Simulation summary

UCo6Ge6 in P6/mmm (+1.6% uniaxial strain along [11-20]) was studied in r²SCAN, where its density of states within about 0.4 eV of the Fermi level equals 0.850 states/eV per atom, its spin polarisation near the Fermi level equals -12.64 % and its largest spin moment on one atom equals 1.663 μB.
Within r²SCAN, B2AsSb in R3m, #160 is found to have a volume of 15.9 Å³/atom.
Within vdW-DF-C09, Zr3IrCoNiAl3 in P-62c, #190 is found to have a density of states within about 0.4 eV of the Fermi level of 0.545 states/eV per atom.
F in R-3m, #166 (under 6 GPa) was studied in vdW-DF2 (remark: doubtful), where its hole mass (harmonic mean over directions) equals 2.338 m_e.
Ta6NbWC4N4 in Fmm2, #42 (under uniaxial strain of +2% in the [010] direction) was studied in r²SCAN, where its density of states within about 0.4 eV of the Fermi level equals 0.426 states/eV per atom, its energy relative to the unstrained cell equals 6.726 meV/atom and its uniaxial stress, positive in tension equals 9.711 GPa.
K2NiF4-type Rb2ZnF4 was studied in HSE, where its density equals 4.309 g/cm³, its mean distance to the nearest neighbour equals 2.281 Å, its lattice constant a equals 4.177 Å, its lattice constant c equals 13.79 Å and its mean distance from the Rb site to its 9 nearest neighbours equals 2.920 Å. Measurements on it find a = 4.104, c = 13.28 Å (K2NiF4 type).
ZrMn6GaSn5 in P-6m2, #187 was studied in GGA-PBEsol, where its magnetic moment equals 0.97 μB/atom.
Within GGA-PBEsol, NiO in Fm-3m (-0.8% biaxial strain in the (001) plane) (remark: not the ground state; doubtful) is found to have an energy relative to the unstrained cell of 1.038 meV/atom and a mean in-plane stress, positive in tension of -2.159 GPa.
MnFeRhGe in F-43m, #216 was studied in mBEEF, where its volume equals 12.5 Å³/atom.
BaCaMnO4 in I4mm, #107 was studied in HSE (remark: doubtful), where its electron effective mass equals 0.43 m_e.
Within SCAN, CaNiSi2 in R-3m, #166 is found to have a computed band gap of 0.00 eV.
Within optB88-vdW, Rb2CuPo2 in Ibam, #72 is found to have a volume of 39.7 Å³/atom.
Within GGA-PBEsol, Mn2Fe3Pd2 in I4mm, #107 is found to have a largest spin moment on one atom of 2.781 μB.
Mg5HgSe3Te3 in P3m1, #156 was studied in SevenNet-l3i5 (machine-learned potential), where its formation energy equals -0.88 eV/atom.
Within rev-vdW-DF2, PbHg3S2Se2 in Pmm2, #25 (Aem2 configuration) (remark: doubtful: it includes the strain energy of another functional's geometry) is found to have an energy relative to the Fmm2 order of -2.096 meV/atom.
Within TPSS, BP in P42/mnm is found to have a computed band gap of 0.47 eV. In the lab, BP (adamantine, F-43m) shows a band gap of 2.0 eV (300 K).
Si5S6 in C2/m, #12 was studied in GGA-PBEsol, where its density of states within about 0.4 eV of the Fermi level equals 0.284 states/eV per atom.
LaY2Sc3O9 in Cm, #8 (at the lattice parameters of LaY2Lu3O9) was studied in mBJ, where its computed smallest direct gap equals 4.408 eV.
Within N12, Ta6Pt7 in R-3m, #166 is found to have a density of states within about 0.4 eV of the Fermi level of 0.805 states/eV per atom.
Pb2RuBiO6 in Fm-3m, #225 was studied in GGA-PBEsol, where its formation energy equals -1.01 eV/atom.
Within GGA-PBEsol, HfMn2Ni9 in P4/mmm (+1.5% uniaxial strain along [100]) is found to have a density of states within about 0.4 eV of the Fermi level of 0.958 states/eV per atom, a spin polarisation near the Fermi level of 15.25 %, a largest spin moment on one atom of 3.170 μB, an energy relative to the unstrained cell of 1.369 meV/atom and a uniaxial stress, positive in tension of 2.599 GPa.
CsCuAs in C2/m (-1.5% biaxial strain in the (100) plane) was studied in HSE12s, where its computed band gap equals 0.00 eV.
Within GGA-PBEsol, ordered CdTe0.75S0.25 in Pm-3m, #221 (remark: without LO-TO splitting) is found to have a highest zone-center phonon of 148 cm-1.
Within vdW-DF2, rhombohedral perovskite LaAlO3 ([0001]–[11-20] shear strain: +4.5%) is found to have an electron effective mass of 0.71 m_e.